According to r²SCAN with hybrid band edges, the a-Y₀.₇Hf₀.₃O₁.₆₅/gallium nitride heterojunction (remark: a learned potential made the glass; this method failed a lab check: barrier for electrons) has an electron barrier height of 1.649 eV. According to a dielectric-dependent hybrid + SOC, the La₀.₅Bi₀.₅ScO₃/barium titanate heterojunction, pseudomorphic on Ca₀.₅Pb₀.₅Zr₀.₇₅Ti₀.₂₅O₃(001) (remark: this method failed a lab check: barrier for electrons) has a conduction band discontinuity ΔEc (positive if higher in the second layer) of -1.324 eV. According to a dielectric-dependent hybrid + SOC, the SrSn₀.₅Ti₀.₅O₃/YGaO₃ heterojunction, pseudomorphic on SrTiO₃(001) (remark: this method failed a lab check: barrier for electrons) has a conduction band discontinuity ΔEc (positive if higher in the second layer) of 0.896 eV. At the dielectric-dependent PBE0 level, amorphous Dy0.8Hf0.2O1.6 on 4H-SiC (remark: a learned potential made the glass; 4f levels left out) shows a theoretical gate dielectric bandgap of 5.512 eV. At the r²SCAN+rVV10 with HSE06 band edges level, MoTeSe on PbI2 (remark: this method failed a lab check: barrier for holes) shows a valence band discontinuity ΔEv (positive if higher in the bottom layer) of -1.038 eV. According to HSE06 + SOC, ZnSe0.9375Te0.0625/MgS on GaAs(001) has a conduction band discontinuity ΔEc (positive if higher in the second layer) of 0.544 eV, a valence band discontinuity ΔEv (positive if higher in the first layer) of 1.811 eV, a theoretical band gap Eg of the first layer of 2.180 eV and a theoretical band gap Eg of the second layer of 4.534 eV. According to r²SCAN+rVV10 with HSE06 band edges, the tetragonal yttrium disilicide (101)/chalcopyrite silver indium telluride (110) interface (remark: this method failed a lab check: a barrier's change between two metals on one substrate) has an n-type Schottky barrier height of -0.17 eV and a p-type Schottky barrier height of 0.97 eV. At the r²SCAN+rVV10 level, the anti-K2NiF4-type Ca₄P₂O(001)/orthorhombic GeAsSe(001) interface shows a work of interfacial separation of 0.51 J/m2, a shortest nearest-neighbour distance across the interface of 3.07 Å and an interfacial dipole of -0.96 eV. At the r2SCAN level, an Ag₃Sb/AlGaN₂(0001) Schottky contact shows an interfacial energy γ of 1.45 J/m2. At the r²SCAN with HSE06 band edges level, a HfNi₂Ga/gallium nitride (0001) Schottky contact (remark: this method failed its lab check) shows an n-type Schottky barrier height of 0.17 eV and a p-type Schottky barrier height of 2.99 eV. At the r²SCAN+rVV10 level, the tetragonal InGaSb₂(112) [zincblende (110)]/chalcopyrite silver indium telluride (110) interface, coincidence cell 2 shows a work of separation (WoS) of 0.94 J/m2, a smallest atom-to-atom distance between the two slabs of 2.68 Å and an interfacial dipole of -0.17 eV. At the r²SCAN with hybrid band edges level, the a-La₂Si₂O₇/4H-SiC heterojunction (remark: a learned potential made the glass) shows a hole barrier height of 1.873 eV. At the r²SCAN+rVV10 level, Fd-3m NdMg2(100) on I4/mmm Sr3Ti2O7(001) shows a shortest nearest-neighbour distance across the interface of 1.93 Å and an interfacial dipole of 2.18 eV. At the r²SCAN with HSE06 band edges level, a-ZrO₂ covered by crystalline Rh₃Nb, with 2 O/nm² at the interface (remark: a learned potential made the glass; doubtful) shows a p-type Schottky barrier height of 3.439 eV. According to r²SCAN+rVV10, aluminum(111) deposited on tantalum(V) nitride (110) (remark: this method failed its lab check) has a work of separation (WoS) of 1.41 J/m2, a work of adhesion Wad (at most 2γ_metal) of 1.41 J/m2 and a Young–Dupré contact angle of 68 deg. According to r²SCAN with HSE06 band edges, an IrSn₂/InAlP₂(110) Schottky contact (remark: this method failed its lab check) has an n-type Schottky barrier height of 1.20 eV and a p-type Schottky barrier height of 1.04 eV.